At the DFT (r2SCAN) level, B6Ir12Y [R-3m] shows a R(450 nm) of 56 %, a R(550 nm) of 58 %, a R(633 nm) of 59 % and a R(650 nm) of 59 %.

According to DFT (r2SCAN), Ag3In5 [P63/mcm] has a R(450 nm) of 85 %, a R(550 nm) of 85 %, a R(633 nm) of 86 % and a R(650 nm) of 86 %.

According to DFT (r2SCAN), AlGa2 [P4/mmm] has a R(450 nm) of 74 %, a R(550 nm) of 82 %, a R(633 nm) of 86 % and a R(650 nm) of 86 %.

At the DFT (r2SCAN) level, Y2Mg3 [P4/mmm] shows a R(450 nm) of 58 %, a R(550 nm) of 59 %, a R(633 nm) of 62 % and a R(650 nm) of 63 %.

At the DFT (r2SCAN) level, Ga2LuRu [P21/m] shows a R(450 nm) of 47 %, a R(550 nm) of 53 %, a R(633 nm) of 53 % and a R(650 nm) of 53 %.

At the DFT (r2SCAN) level, Ag4Au3In [Immm] shows a R(450 nm) of 61 %, a R(550 nm) of 79 %, a R(633 nm) of 87 % and a R(650 nm) of 89 %.

At the DFT (r2SCAN) level, OsReV6 [P4/mmm] shows a R(450 nm) of 53 %, a R(550 nm) of 57 %, a R(633 nm) of 57 % and a R(650 nm) of 58 %.

According to DFT (r2SCAN), AsNi2PRh2 [P4mm] has a R(450 nm) of 48 %, a R(550 nm) of 52 %, a R(633 nm) of 54 % and a R(650 nm) of 53 %.

At the DFT (r2SCAN) level, AgCa2NNi [P4/mmm] shows a R(450 nm) of 45 %, a R(550 nm) of 48 %, a R(633 nm) of 52 % and a R(650 nm) of 52 %.

According to r2SCAN+rVV10, SbS [P-3m1] has a R(450 nm) of 54 %, a R(550 nm) of 51 %, a R(633 nm) of 47 % and a R(650 nm) of 47 %.

According to DFT (r2SCAN), PrGa2Al2 [I4/mmm] has a R(450 nm) of 60 %, a R(550 nm) of 60 %, a R(633 nm) of 60 % and a R(650 nm) of 61 %.

At the DFT (r2SCAN) level, Ag2S6Ta3Te [Amm2] shows a R(450 nm) of 37 %, a R(550 nm) of 33 %, a R(633 nm) of 35 % and a R(650 nm) of 36 %.

According to DFT (r2SCAN), HfN8Sc3Zr4 [R-3m] has a R(450 nm) of 4 %, a R(550 nm) of 83 %, a R(633 nm) of 89 % and a R(650 nm) of 90 %.

According to DFT (r2SCAN), HfMg5Rh6 [Cmmm] has a R(450 nm) of 51 %, a R(550 nm) of 54 %, a R(633 nm) of 55 % and a R(650 nm) of 55 %.

At the DFT (r2SCAN) level, AuCuLa [P-6m2] shows a R(450 nm) of 44 %, a R(550 nm) of 49 %, a R(633 nm) of 73 % and a R(650 nm) of 75 %.

At the DFT (r2SCAN) level, BaMgPtGa2 [Imm2] shows a R(450 nm) of 49 %, a R(550 nm) of 63 %, a R(633 nm) of 65 % and a R(650 nm) of 65 %.

At the DFT (r2SCAN) level, La2MgRh4Si3 [P-4m2] shows a R(450 nm) of 48 %, a R(550 nm) of 48 %, a R(633 nm) of 49 % and a R(650 nm) of 49 %.

According to r2SCAN+U, RaGdMn2O5 [P4/mmm] has a R(450 nm) of 14 %, a R(550 nm) of 11 %, a R(633 nm) of 9 % and a R(650 nm) of 8 %.

According to DFT (r2SCAN), CuEuP [P63/mmc] has a R(450 nm) of 43 %, a R(550 nm) of 40 %, a R(633 nm) of 37 % and a R(650 nm) of 37 %.

At the DFT (r2SCAN) level, BaInSc [P4/nmm] shows a R(450 nm) of 43 %, a R(550 nm) of 45 %, a R(633 nm) of 45 % and a R(650 nm) of 45 %.

At the DFT (r2SCAN) level, Hf2In [I4/mmm] shows a R(450 nm) of 50 %, a R(550 nm) of 55 %, a R(633 nm) of 54 % and a R(650 nm) of 54 %.

According to DFT (r2SCAN), Ag2Au3Sn2 [C2/m] has a R(450 nm) of 70 %, a R(550 nm) of 70 %, a R(633 nm) of 70 % and a R(650 nm) of 70 %.

At the DFT (r2SCAN) level, AuSnSrZn2 [Imm2] shows a R(450 nm) of 56 %, a R(550 nm) of 65 %, a R(633 nm) of 67 % and a R(650 nm) of 66 %.

At the r2SCAN+rVV10 level, AuBaSb [I41md] shows a R(450 nm) of 37 %, a R(550 nm) of 48 %, a R(633 nm) of 54 % and a R(650 nm) of 54 %.